DFT results

zinc oxide, aluminum-vacancy pair (AlZn–VZn), charge 0, spin 1/2, about C1 symmetry, nucleus: O with 4 Zn at 1.97 to 1.99 Å, 3.0 Å from the atom with the most spin
functional: r2SCAN on HSE06 geometries
remark: in a test radical the isotropic part was over 25% off the all-electron value
¹⁷O Fermi contact term: -3.92 MHz
electron–nuclear dipolar coupling constant T for ¹⁷O (A∥ = A$_{iso}$ + 2T): -6.63 MHz

amorphous Ga-Zn mixed oxide with a molar Ga-to-Zn ratio of 1:1, Ga atom (bonded to 4 O and 1 H; to 4 O without the defect; 2.03 Å from the defect) at an O vacancy holding one H (charge +1; as H on metal; the missing O was bonded to 2 Ga and 1 Zn; nearest metals Zn at 1.9 Å, Ga at 2.1 Å, Ga at 2.2 Å, Ga at 3.2 Å and Zn at 3.2 Å)
functional: DFT-r2SCAN
remark: not checked against measurements; a learned potential made the glass; without the cell's charged background, about 0.2 eV higher per unit of positive charge; with the core hole its sign may differ
Ga 1s XPS binding energy shift (initial-state approximation) referenced to the mean of all Ga sites in the defect-free film: 0.38 eV
defect-induced initial-state shift in the Ga 1s binding energy of the same atom: 0.45 eV

tungsten disilicide (#139), random distribution of Si on the W sublattice, 5.8 per 100 lattice sites, or 17% of the W sites, atoms at rest, averaged over directions
functional: r2SCAN + Kubo-Greenwood on PBEsol geometries
remark: not checked against measurements; the host has few or slow carriers, so it may be off severalfold
residual electrical resistivity: 285 μΩ-cm
ρ$_{res}$/c (c = defect concentration): 49 μΩ cm per % of sites

corundum (alumina), magnesium-hydrogen pair (Mg$_{\mathrm{Al}}$–H$_{\mathrm{i}}$), charge +2, spin 1, about C1 symmetry, nucleus: H with 1 O at 0.99 Å, part of the defect, 2.9 Å from the atom with the most spin
functional: PBEsol on HSE06 geometries
¹H isotropic hyperfine coupling constant: -0.41 MHz
¹H dipolar hyperfine coupling T (A∥ = a$_{iso}$ + 2T): 1.68 MHz
spin-up minus spin-down electron count in the atom's Voronoi cell: 0.001 electrons

amorphous HfO2 with 6.7 OH per nm², reaction C4H10O3P* + H* → C4H10 + HO3P* at a full inhibitor layer of butylphosphonic acid (bound by BuPO3H2 + OH* → PC4H10O3* + H2O; 3.3 per nm²), 1.19 nm² cell
functional: transition-state theory on optB88-vdW//r2SCAN+rVV10
remark: r2SCAN+rVV10 missed its lab check on layers' densities and losses; one patch of a glass that a learned potential made; other bonds change too; with estimated vibrations
log10 of the forward rate constant in s⁻¹ at 250 °C: -17.6

isolated Al adatom on Al(111) with in-surface Si at a concentration of 1/4 ML
functional: r2SCAN+rVV10
remark: the added element's arrangement is assumed
ΔE for adatom–surface atom exchange: -0.348 eV

niobium boride Nb$_3$B$_4$ (#71)
functional: rev-vdW-DF2
remark: not checked against measurements
Δ$_f$H at T = 298 K within the harmonic approximation: -0.804 eV/atom

the reaction NbH3* → NbH2* + H* on Si-terminated NbSi2(10-12)
functional: harmonic transition-state theory on r2SCAN+rVV10//rev-vdW-DF2
remark: the same calculation in rev-vdW-DF2 missed its lab check on barriers; the surface itself rearranges; no saddle, and the path may rise further
decadic logarithm of the forward rate coefficient in s⁻¹ at 200 °C: 12.0
decadic logarithm of the forward rate coefficient in s⁻¹ at 300 °C: 12.2
decadic logarithm of the forward rate coefficient in s⁻¹ at 400 °C: 12.3
log10 of the reverse rate coefficient in s⁻¹ per surface site at 300 °C, for unit coverages of the reacting species: 8.7

an intermediate of the gas-phase protolysis CoCp2 + HI → CoCpI + CpH, doublet, whose only reacting bonds are the old Co-C and the new H-C
functional: ωB97X-D3(BJ)
S − ΣS(free reactants) at 298 K, 1 bar: -140.1 J/(mol K)
sum of Hirshfeld charges on the atoms of the first reactant: 0.58 e
sum of atomic spin populations over the first reactant: 0.96

β-Si$_3$N$_4$ (0001) facet functionalized with NH$_2$ at 6.0/nm² and NH at 6.0/nm², surface N atom (bonded to H and Si, and to C of the adsorbate; accepting an H bond from N, donating an H bond to N; level with the adsorbate-free surface's top heavy atom) beside reacted CH2 (turned into CH3 (with H from the slab, on N)), coverage 0.67 per nm²
functional: HSE06 ΔSCF on r2SCAN+rVV10 geometries
remark: its lab check passed, but had no case like this; other products may be lower
N 1s XPS peak position on a binding-energy scale zeroed at the adsorbate-free surface's vacuum level and calibrated with one measured line: 401.89 eV
ΔBE(N 1s) vs. the substrate peak: 1.45 eV

polar orthorhombic (Pca21) ZrO2 with Y on 6.25% of the cation sites and compensating vacancies on 1.56% of the O sites, (001) film at +2% biaxial strain, one quasi-random Zr30Y2O63 cell, single domain, axis 1 the long one and 3 along the polarization as counted from fluorite
functional: DFT-PBEsol
remark: not checked against measurements
elastic stiffness C$_{11}$: 244 GPa
elastic stiffness C$_{22}$: 335 GPa
elastic stiffness C$_{33}$: 325 GPa
elastic stiffness C$_{23}$: 106 GPa
elastic stiffness C$_{13}$: 77 GPa
elastic stiffness C$_{12}$: 79 GPa

germanium (#227), Cu interstitial at the (111) intrinsic stacking fault, charge +1, relative to its lowest site in the bulk
functional: r2SCAN (VASP)
remark: not checked against measurements
segregation energy at a site with 4 germanium neighbours, 11.1 Å from the fault centre: 0.067 eV
segregation energy at a site with 4 germanium neighbours, 11.9 Å from the fault centre: 0.068 eV
segregation energy at a site with 6 germanium neighbours, 13.1 Å from the fault centre: 0.010 eV

aqueous-phase scission of the Si-O linkage by H$_3$PO$_4$ in the Si(CH$_3$)$_3$-OSiH$_3$ cluster representing a low-κ SiCOH dielectric, 3 further explicit waters, etchant at 1 mol/L, direct path with no adduct
functional: PBE0-D3(BJ)/SMD//B3LYP-D4
remark: this method missed its lab check
G$_{rel}$ of the reactant complex (RC) at 25 °C, with the infinitely separated reactants set to zero: 21.9 kJ/mol
Gibbs free energy of the transition state (Si–O formation, Si–O cleavage and 3 H transfers) relative to the separated reactants at 25 °C: 105.0 kJ/mol
Gibbs free energy change from the separated reactants to the product complex at 25 °C: 5.7 kJ/mol

clean Mo(110), hexafluoroacetylacetone (enol) adsorbed, 1.12 nm² cell, gas at 10 Pa
functional: transition-state theory on r2SCAN+rVV10
log₁₀ of the equilibrium fractional surface coverage of the undissociated molecule at 250 °C, reactions excluded: 0.0

zinc and titanium co-doped zinc blende GaN, 4.17 at.% Zn and 4.17 at.% Ti on the cation sublattice, stress-free, one quasi-random Ga44Zn2Ti2N48 cell
functional: DFT (LDA)
remark: not checked against measurements
E − E$_{wz}$: 18.5 meV per formula unit

gas-phase reaction HfF4(PMe3) → HfF4 + PMe3
functional: PBE0-D3(BJ)
r(Hf-P), leaving ligand, reactant geometry: 2.837 angstrom
summed Wiberg-Mayer bond order to the departing ligand: 0.38
k$_{rel}$ (relaxed force constant) of the bond undergoing dissociation: 67 N/m
atoms-in-molecules (AIM) charge on the leaving ligand in the reactant: 0.15 e
vertical bond dissociation energy, electronic energy only: 128 kJ/mol

NiB (Cmcm), axes a < c < b
functional: DFT-r2SCAN
lattice parameter a: 2.918 angstrom
cell length b: 7.305 angstrom
c-axis lattice parameter: 2.963 angstrom
observed: a = 2.93 Å (oC8, on the paper's own axes)

zinc selenide, boron interstitial (B$_{\mathrm{i}}$)
functional: DD-RSH-CAM
remark: a lower state may be missing; this method missed its lab check on levels
zero-phonon line (ZPL) for hole capture at q = 0: 2.37 eV
d$_{FC}$ (hole capture, initial charge state 0): 1.15 eV
photoluminescence peak energy for radiative recombination of a valence-band hole with the defect in charge state 0: 1.22 eV
emission FWHM at 300 K for hole capture in charge state 0: 0.61 eV

amorphous In-Ga-Zn-O (In:Ga:Zn = 4:2:3), O atom (bonded to 2 In and 2 Ga at 1.98 to 2.40 Å), defect-free, quenched sample 3
functional: LAK on r2SCAN geometries
remark: such values missed their lab check; a learned potential made the glass
¹⁷O quadrupolar coupling constant C_Q: -2.34 MHz

m-zirconia, nitrogen replacing oxygen (NO), charge -1, on the O site with 4 Zr at 2.15 to 2.27 Å
functional: DFT-r2SCAN
remark: such values missed their lab check, which had only other elements
mean initial-state Zr 3d binding energy shift of 2 atoms at 2.1 Å from the defect centre, relative to the pristine crystal: -0.52 eV
initial-state Zr 3d ΔBE referenced to the defect-free host (1 atom, distance to defect center 2.2 Å, algebraic minimum over 2 nonequivalent sites at that distance): -0.47 eV
initial-state Zr 3d core-level binding energy shift relative to the pristine crystal for an atom 2.2 Å from the defect center (higher value of 2 inequivalent site types at that distance): -0.37 eV
ΔE$_B$(Zr 3d) w.r.t. perfect bulk (initial-state approx., 1 atom, 4.5 Å from defect center): -0.25 eV

reaction Ir(CH2CHCH2)(CO)3(g) + Al(C2H5)3(g) → IrAl(s) + 5/6 CH3CHCH2(g) + 13/4 C2H4(g) + 3 CO(g) + H2(g)
functional: RPBE//rev-vdW-DF2
remark: this method missed its lab check, putting depositions too far uphill
reaction energy without zero-point or thermal corrections: 1.85 eV
Gibbs free energy of reaction at 200 °C and 1 bar partial pressure of each gas: -2.57 eV
Gibbs free energy of reaction at 300 °C and 1 bar partial pressure of each gas: -3.38 eV
Gibbs free energy of reaction at 400 °C and 1 bar partial pressure of each gas: -4.19 eV

non-crystalline Ta$_3$N$_5$, reaction Ta-N + H2O → Ta-OH + H-N of one molecule with one Ta-N bond, at one 1.93 Å bond picked for a low transition state and for a low product, with the attacked Ta bonded to 6 N, and the leaving N to 2 Ta at an angle of 145° to the bond
functional: r2SCAN+rVV10
remark: this method missed its lab check on reaction energies; a learned potential made the glass; other bonds change too; the search is unsure in glasses with a metal; the attacked bond doesn't fully break
reaction energy relative to the gas-phase molecule and the pristine glass (negative = exothermic): -1.59 eV

gaseous AsH(NH2), name: amidohydridoarsenic
functional: ωB97M-V without VV10//ωB97X-D3(BJ)
remark: not checked against measurements
orientationally averaged static electronic polarizability: 6.62 Å^3

the gas-phase ion-pair formation e⁻ + B(CH2Ph)Cl2 → B(CH2Ph)Cl⁺ (rearranged) + Cl⁻ + e⁻
functional: PBE0-D3(BJ)//ωB97X-D3(BJ)
remark: not checked against measurements
thermochemical threshold at 0 K: 7.82 eV